We ran PBEsol ΔSCF on r2SCAN+rVV10 geometries on a surface Mo atom (bonded to 2 O and 10 Mo, and to Cl of the adsorbate; 1.1 Å below the adsorbate-free surface's top heavy atom) beside intact adsorbed HfCp2Cl2 on 0.5 ML O(3-fold hollow)/Mo(110)-(2×1) (θ = 0.89 nm⁻²) (remark: its lab check passed, but had no case like this) and found that its Mo 3d5/2 BE (vs. E_F, one-point calibration to experiment) is 228.28 eV and its ΔBE(Mo 3d5/2) vs. the substrate peak is 0.38 eV.

When the ligand transfer F* + In(CH3)3 → CH3* + InF(CH3)2, which hands CH3 to a top Zr atom (originally bonded to 6 F) on β-ZrF4(100) (1.54 nm² cell) is calculated with transition-state theory on ωB97M-V//r2SCAN+rVV10 (remark: r2SCAN+rVV10 missed its lab check on barriers; a lower path may exist; the products lie above the transition state), the log10 k (k in s⁻¹) at 150 °C, starting from the adsorbed state is 9.7, the log10 k (k in s⁻¹) at 250 °C, starting from the adsorbed state is 10.1 and the log10 k (k in s⁻¹) at 350 °C, starting from the adsorbed state is 10.4.

We ran r2SCAN+rVV10 on the band of the antisymmetric C-H stretch of CH2 bonded to C and Ir (one mode per cell) at the reacting site before the step Et* + H* → C2H6 (earlier: C2H6 dissociates at a bond to H) on clean Ir(111) (1.0 nm² per periodic cell) and found that its average bond length for the stretching mode is 1.093 Å and its k_∥ (Cartesian, interatomic, along the bond) is 29.8 eV/Å².

We ran B2GP-PLYP-D3(BJ)//ωB97X-D3(BJ) on the gas-phase dissociative electron attachment e⁻ + CrCp(NH2) → Cr(NH2) + Cp⁻ (remark: not checked against measurements) and found that its thermochemical threshold at 0 K is 1.77 eV.